crystal & space group & case & method & remark & result & experiment \\
\hline
In$_{2}$SeS & - & nanosheet & PET-OMAD-S+D3(BJ) (machine-learned potential) & - & formation energy -0.40 eV/atom & - \\
Mn$_{3}$Cu$_{3}$Sn$_{2}$ & P$\bar{3}$m1 & 2 + 2 superlattice & MACE-MPA-0 (machine-learned potential) & - & volume 14.6 Å³/atom & - \\
ScGaAlBP$_{4}$ & P1 & 2 + 2 superlattice & PET-OMAD-S (machine-learned potential) & - & shear modulus (Hill average) 28.08 GPa; Young's modulus (Hill average) 75.25 GPa; Poisson's ratio (Hill average) 0.340; longitudinal speed of sound in a polycrystal 6.152 km/s; transverse speed of sound in a polycrystal 3.029 km/s; elastic Debye temperature 381.2 K & - \\
SbNbC$_{2}$ & - & nanosheet, two layers, parallel, Sb over Nb & PET-OMat-S+D3(BJ) (machine-learned potential) & - & binding energy of the two layers 1.072 J/m² & - \\
TiVSiGe & Pmmn & 1 + 1 superlattice & PBEsol & - & volume 14.2 Å³/atom & - \\
YIrMg & Imma & - & PBE & - & formation energy -0.45 eV/atom & - \\
tetragonal AgInSe$_{2}$ & - & - & r2SCAN & - & formation energy -0.54 eV/atom & formation enthalpy = -241.8 kJ/mol \\
BAlSbAs & Pc & 2 + 2 superlattice & PBEsol & - & formation energy 0.20 eV/atom & - \\
NbSe$_{2}$ & - & nanosheet, two layers, parallel, Se over Se & LDA & - & work function 5.83 eV & - \\
LaLuGeI$_{2}$ & - & nanosheet, two layers, parallel, I over Lu & PBEsol+D3(BJ) & doubtful & electron affinity 4.38 eV & - \\
MnCoAs$_{2}$P$_{2}$ & P2/m & 1 + 1 superlattice & LDA (VWN) & - & density of states within about 0.4 eV of the Fermi level 0.467 states/eV per atom; spin polarisation near the Fermi level -30.65 %; largest spin moment on one atom 0.509 μB & - \\
CuAuAgIn & P4/mmm & 1 + 1 superlattice & r2SCAN & - & density of states within about 0.4 eV of the Fermi level 0.261 states/eV per atom & - \\